Calculated properties

- monoclinic ZrO₂ [P2₁/c, #14], pair made of interstitial hydrogen and a magnesium dopant on a zirconium site, charge 0, spin 1/2, about C1 symmetry, nucleus: O with 1 Mg at 2.12 Å and 3 Zr at 2.15 to 2.26 Å, 2.61 Å from the atom with the most spin: r²SCAN on HSE06 geometries (remark: this charge is never the stable one; in a test radical the isotropic part was over 25% off the all-electron value) Fermi contact hyperfine coupling a_iso of ¹⁷O -6.33 MHz, A_dip(¹⁷O) (A∥ = A_iso + 2A_dip) -6.24 MHz
- monoclinic HfO₂ [P2₁/c, #14], pair made of a zirconium dopant on a hafnium site and a tin dopant on a hafnium site, charge -1, spin 1/2, about C1 symmetry, nucleus: O with 3 Hf at 2.10 to 2.21 Å and 1 Sn at 2.35 Å, 2.35 Å from the atom with the most spin: r²SCAN on HSE06 geometries (remark: this charge is never the stable one; in a test radical the isotropic part was over 25% off the all-electron value) Fermi contact hyperfine coupling a_iso of ¹⁷O -59.8 MHz, A_dip(¹⁷O) (A∥ = A_iso + 2A_dip) -5.83 MHz
- ordered Hf₀.₅Zr₀.₅O₂ [Pc, #7], pair made of an yttrium dopant on a zirconium site and a nitrogen dopant on an oxygen site, polar orthorhombic phase, Hf and Zr in alternate (001) planes, charge +1, spin 1/2, on the O site with 2 Hf and 1 Zr at a mean 2.11 Å, about C1 symmetry, nucleus: O with 1 N at 1.36 Å, 1 Hf at 2.10 Å and 1 Zr at 2.26 Å, 1.36 Å from the atom with the most spin: PBEsol on HSE06 geometries Fermi contact hyperfine coupling a_iso of ¹⁷O -9.87 MHz, A_dip(¹⁷O) (A∥ = A_iso + 2A_dip) -40.0 MHz, e²qQ/h for ¹⁷O -9.82 MHz, Voronoi spin population of the atom 0.237 electrons